Relaxed structures from a DFT study of anatase TiO2 with 1 Ga for Ti and 1 Sb for Ti in 16 formula units; lowest arrangement found, stress-free

They can include metastable forms, forms that only their symmetry keeps from distorting, and reference structures, such as a clean host or a free molecule. Many lattices were held, and may come from another functional. Learned potentials proposed many of the starting structures, and made any amorphous part.

A crystal, started in the anatase structure (GaTi14SbO32), loosely relaxed in PBEsol with the lattice free:
{"group": "Pmm2", "cell": {"a": 7.551, "b": 7.551, "c": 9.65}, "sites": [["Ga", "1c", 0.5, 0, 0.2546], ["O", "1a", 0, 0, 0.0412], ["O", "1a", 0, 0, 0.4574], ["O", "1b", 0, 0.5, 0.042], ["O", "1b", 0, 0.5, 0.4562], ["O", "1c", 0.5, 0, 0.0401], ["O", "1c", 0.5, 0, 0.4613], ["O", "1d", 0.5, 0.5, 0.0413], ["O", "1d", 0.5, 0.5, 0.4563], ["O", "2e", 0.2463, 0, 0.2959], ["O", "2e", 0.251, 0, 0.7084], ["O", "2f", 0.245, 0.5, 0.2955], ["O", "2f", 0.2509, 0.5, 0.7073], ["O", "2g", 0, 0.2503, 0.2032], ["O", "2g", 0, 0.2506, 0.7913], ["O", "2h", 0.5, 0.2477, 0.202], ["O", "2h", 0.5, 0.2503, 0.7913], ["O", "4i", 0.247, 0.2501, 0.5445], ["O", "4i", 0.2489, 0.2495, 0.9544], ["Sb", "1d", 0.5, 0.5, 0.2489], ["Ti", "1a", 0, 0, 0.251], ["Ti", "1b", 0, 0.5, 0.2431], ["Ti", "2e", 0.2505, 0, 0.4973], ["Ti", "2f", 0.243, 0.5, 0.5074], ["Ti", "2g", 0, 0.2474, 0.999], ["Ti", "2h", 0.5, 0.2422, 0.9936], ["Ti", "4i", 0.2485, 0.247, 0.7492]]}

A crystal, started in the anatase structure (GaTi14SbO32), loosely relaxed in PBEsol with the lattice free:
{"group": "C2", "cell": {"a": 10.688, "b": 10.688, "c": 9.634, "beta": 90.01}, "sites": [["Ga", "2a", 0, 0.5004, 0], ["O", "4c", 0, 0.2487, 0.7066], ["O", "4c", 0.0003, 0.9987, 0.2062], ["O", "4c", 0.0005, 0.5008, 0.7908], ["O", "4c", 0.0006, 0.7509, 0.2933], ["O", "4c", 0.1243, 0.6246, 0.4565], ["O", "4c", 0.1245, 0.1241, 0.0433], ["O", "4c", 0.1247, 0.8753, 0.9567], ["O", "4c", 0.1249, 0.874, 0.5443], ["O", "4c", 0.1264, 0.3729, 0.9565], ["O", "4c", 0.1267, 0.6259, 0.0439], ["O", "4c", 0.127, 0.1225, 0.4556], ["O", "4c", 0.1271, 0.3766, 0.544], ["O", "4c", 0.2487, 0.7491, 0.7935], ["O", "4c", 0.2489, 0.7502, 0.2067], ["O", "4c", 0.249, 0.0001, 0.7064], ["O", "4c", 0.2491, 0.9995, 0.2942], ["Sb", "2b", 0, 0.2497, 0.5], ["Ti", "2a", 0, 0.9971, 0], ["Ti", "2b", 0, 0.7494, 0.5], ["Ti", "4c", 0.1228, 0.6243, 0.2477], ["Ti", "4c", 0.1239, 0.8732, 0.75], ["Ti", "4c", 0.1278, 0.3783, 0.7593], ["Ti", "4c", 0.1289, 0.1209, 0.2424], ["Ti", "4c", 0.2473, 0.7489, 0.0011], ["Ti", "4c", 0.249, 0.4999, 0.4941]]}

A crystal, started in the anatase structure (GaTi14SbO32), loosely relaxed in PBEsol with the lattice free:
{"group": "Pm", "cell": {"a": 7.556, "b": 7.558, "c": 9.638, "beta": 90.0}, "sites": [["Ga", "1a", 0.9976, 0, 0.9985], ["O", "1a", 0.2479, 0, 0.4573], ["O", "1a", 0.2513, 0, 0.0433], ["O", "1a", 0.4983, 0, 0.7905], ["O", "1a", 0.4993, 0, 0.205], ["O", "1a", 0.7456, 0, 0.0434], ["O", "1a", 0.7488, 0, 0.4578], ["O", "1a", 0.9975, 0, 0.208], ["O", "1a", 0.9986, 0, 0.7881], ["O", "1b", 0.248, 0.5, 0.4565], ["O", "1b", 0.2498, 0.5, 0.0434], ["O", "1b", 0.4983, 0.5, 0.7912], ["O", "1b", 0.5027, 0.5, 0.2048], ["O", "1b", 0.7473, 0.5, 0.0442], ["O", "1b", 0.7487, 0.5, 0.4567], ["O", "1b", 0.9944, 0.5, 0.205], ["O", "1b", 0.9981, 0.5, 0.7908], ["O", "2c", 0.2489, 0.2518, 0.7064], ["O", "2c", 0.2502, 0.2462, 0.295], ["O", "2c", 0.4989, 0.2483, 0.5431], ["O", "2c", 0.5, 0.2503, 0.9538], ["O", "2c", 0.7471, 0.2499, 0.2947], ["O", "2c", 0.7478, 0.252, 0.7064], ["O", "2c", 0.9972, 0.2526, 0.9534], ["O", "2c", 0.9978, 0.2483, 0.5425], ["Sb", "1b", 0.2485, 0.5, 0.2498], ["Ti", "1a", 0.2468, 0, 0.2408], ["Ti", "1a", 0.5023, 0, 0.9999], ["Ti", "1a", 0.7506, 0, 0.2472], ["Ti", "1b", 0.5057, 0.5, 0.9917], ["Ti", "1b", 0.7486, 0.5, 0.2556], ["Ti", "1b", 0.9917, 0.5, 0.9911], ["Ti", "2c", 0.2473, 0.2421, 0.507], ["Ti", "2c", 0.5009, 0.2477, 0.7491], ["Ti", "2c", 0.7489, 0.2471, 0.4995], ["Ti", "2c", 0.9965, 0.2466, 0.7515]]}

A crystal, started in the anatase structure (GaTi14SbO32), relaxed in PBEsol with the lattice free:
{"group": "Pm", "cell": {"a": 7.574, "b": 7.549, "c": 9.615, "beta": 90.04}, "sites": [["Ga", "1a", 0.5033, 0, 0.9993], ["O", "1a", 0.246, 0, 0.0449], ["O", "1a", 0.2511, 0, 0.4583], ["O", "1a", 0.5023, 0, 0.7918], ["O", "1a", 0.5062, 0, 0.2091], ["O", "1a", 0.7502, 0, 0.4603], ["O", "1a", 0.7557, 0, 0.0484], ["O", "1a", 0.9976, 0, 0.2098], ["O", "1a", 0.9994, 0, 0.7935], ["O", "1b", 0.0005, 0.5, 0.2081], ["O", "1b", 0.0026, 0.5, 0.7933], ["O", "1b", 0.2501, 0.5, 0.046], ["O", "1b", 0.251, 0.5, 0.4596], ["O", "1b", 0.4999, 0.5, 0.7942], ["O", "1b", 0.502, 0.5, 0.2087], ["O", "1b", 0.7503, 0.5, 0.4602], ["O", "1b", 0.752, 0.5, 0.0457], ["O", "2c", 0.0005, 0.2506, 0.5456], ["O", "2c", 0.2505, 0.2501, 0.7095], ["O", "2c", 0.2506, 0.2546, 0.2969], ["O", "2c", 0.5013, 0.2503, 0.5452], ["O", "2c", 0.5024, 0.2531, 0.9577], ["O", "2c", 0.7515, 0.2524, 0.7094], ["O", "2c", 0.7526, 0.2512, 0.2972], ["O", "2c", 0.9989, 0.2518, 0.9569], ["Sb", "1a", 0.2531, 0, 0.2502], ["Ti", "1a", 0.7526, 0, 0.2558], ["Ti", "1a", 0.991, 0, 0.9954], ["Ti", "1b", 0.252, 0.5, 0.2455], ["Ti", "1b", 0.5029, 0.5, 0.0008], ["Ti", "1b", 0.7512, 0.5, 0.2521], ["Ti", "1b", 0.9981, 0.5, 0.0022], ["Ti", "2c", 0.2521, 0.2567, 0.5103], ["Ti", "2c", 0.503, 0.2488, 0.7552], ["Ti", "2c", 0.7498, 0.2514, 0.503], ["Ti", "2c", 0.9984, 0.252, 0.7515]]}

A crystal, started in the anatase structure (GaTi14SbO32), relaxed in r2SCAN+rVV10 with the lattice free:
{"group": "Pm", "cell": {"a": 7.577, "b": 7.558, "c": 9.574, "beta": 90.04}, "sites": [["Ga", "1a", 0.5029, 0, 0.9996], ["O", "1a", 0.2467, 0, 0.0445], ["O", "1a", 0.2511, 0, 0.4581], ["O", "1a", 0.5022, 0, 0.7917], ["O", "1a", 0.5048, 0, 0.2104], ["O", "1a", 0.7504, 0, 0.4608], ["O", "1a", 0.755, 0, 0.0473], ["O", "1a", 0.9984, 0, 0.2112], ["O", "1a", 0.9993, 0, 0.7931], ["O", "1b", 0.0006, 0.5, 0.2089], ["O", "1b", 0.0026, 0.5, 0.7928], ["O", "1b", 0.2501, 0.5, 0.0453], ["O", "1b", 0.2511, 0.5, 0.4598], ["O", "1b", 0.4999, 0.5, 0.794], ["O", "1b", 0.5018, 0.5, 0.2097], ["O", "1b", 0.7506, 0.5, 0.4607], ["O", "1b", 0.752, 0.5, 0.0451], ["O", "2c", 0.0007, 0.2506, 0.5449], ["O", "2c", 0.2506, 0.2535, 0.2951], ["O", "2c", 0.2507, 0.25, 0.71], ["O", "2c", 0.5012, 0.2503, 0.5445], ["O", "2c", 0.5023, 0.2524, 0.959], ["O", "2c", 0.7515, 0.2522, 0.7101], ["O", "2c", 0.7522, 0.2509, 0.2962], ["O", "2c", 0.9992, 0.2516, 0.9578], ["Sb", "1a", 0.2528, 0, 0.2499], ["Ti", "1a", 0.7518, 0, 0.2548], ["Ti", "1a", 0.9913, 0, 0.9958], ["Ti", "1b", 0.252, 0.5, 0.2462], ["Ti", "1b", 0.5027, 0.5, 0.0007], ["Ti", "1b", 0.7509, 0.5, 0.2522], ["Ti", "1b", 0.9985, 0.5, 0.0023], ["Ti", "2c", 0.2524, 0.2562, 0.5097], ["Ti", "2c", 0.5031, 0.2483, 0.756], ["Ti", "2c", 0.7498, 0.2511, 0.5027], ["Ti", "2c", 0.9986, 0.2519, 0.7515]]}

A crystal, started in the anatase structure (GaTi14SbO32), relaxed in LDA with the lattice free:
{"group": "Pm", "cell": {"a": 7.515, "b": 7.492, "c": 9.527, "beta": 90.06}, "sites": [["Ga", "1a", 0.5033, 0, 0.999], ["O", "1a", 0.2463, 0, 0.0439], ["O", "1a", 0.2509, 0, 0.4588], ["O", "1a", 0.5025, 0, 0.7914], ["O", "1a", 0.5061, 0, 0.2093], ["O", "1a", 0.75, 0, 0.4607], ["O", "1a", 0.7551, 0, 0.0478], ["O", "1a", 0.9976, 0, 0.2095], ["O", "1a", 0.9995, 0, 0.7928], ["O", "1b", 0.0006, 0.5, 0.2087], ["O", "1b", 0.003, 0.5, 0.7931], ["O", "1b", 0.25, 0.5, 0.0455], ["O", "1b", 0.251, 0.5, 0.4596], ["O", "1b", 0.4997, 0.5, 0.7942], ["O", "1b", 0.5019, 0.5, 0.2093], ["O", "1b", 0.7501, 0.5, 0.4605], ["O", "1b", 0.752, 0.5, 0.0455], ["O", "2c", 0.0005, 0.2506, 0.5452], ["O", "2c", 0.2506, 0.2544, 0.2967], ["O", "2c", 0.2506, 0.2501, 0.7102], ["O", "2c", 0.5012, 0.2501, 0.545], ["O", "2c", 0.5024, 0.2527, 0.9585], ["O", "2c", 0.7515, 0.2528, 0.7098], ["O", "2c", 0.7528, 0.251, 0.2968], ["O", "2c", 0.9988, 0.2517, 0.9572], ["Sb", "1a", 0.253, 0, 0.2499], ["Ti", "1a", 0.7523, 0, 0.2554], ["Ti", "1a", 0.9911, 0, 0.9951], ["Ti", "1b", 0.2518, 0.5, 0.2461], ["Ti", "1b", 0.5028, 0.5, 0.0011], ["Ti", "1b", 0.7511, 0.5, 0.2521], ["Ti", "1b", 0.9985, 0.5, 0.0022], ["Ti", "2c", 0.252, 0.2563, 0.5103], ["Ti", "2c", 0.503, 0.2489, 0.7552], ["Ti", "2c", 0.7499, 0.2513, 0.503], ["Ti", "2c", 0.9986, 0.252, 0.7515]]}
